First-principles data

| Formula | Case | Method | Result |
|---|---|---|---|
| second transition state in the aqueous cleavage of the Zn-O bond of Zn(OH)(H2O)2-OIn(OH)2(H2O) (a cluster model of an oxide of In, Ga, Zn or Sn, such as IGZO or ITO) by HF | 3 further explicit waters, etchant at 1 mol/L, a path on which the metal first binds the new group; at this point: Zn-O forms and Zn-O breaks | ωB97M-V/SMD//B3LYP-D4 | WBI(Zn–O_leaving) 0.04; IAO-derived charge of the zinc center 1.57 e; IAO partial charge of the leaving oxygen atom -0.96 e; Wiberg index for the partially formed Zn-O bond 0.12 |
| the second transition state in the aqueous cleavage of the Zn-O bond of Zn(OH)(H2O)2-OSn(OH)3 (a cluster model of an oxide of In, Ga, Zn or Sn, such as IGZO or ITO) by H2O2 (keeping its O-O bond) | 3 further explicit waters, etchant at 1 mol/L, a path on which the metal first binds the new group; at this point: H transfer | ωB97M-V/SMD//B3LYP-D4 | WBI(Zn–O_leaving) 0.14; IAO-derived charge of the zinc center 1.56 e; IAO partial charge of the leaving oxygen atom -0.99 e |